r²SCAN run on B substituting for Si at the (131) twin boundary in C54 TiSi2, 1.37 solute atoms per nm², with a the shortest axis and c the longest (remark: not checked against measurements) finished: minimum E_seg with respect to an equivalent bulk TiSi2 site (negative if bound) = -1.08 eV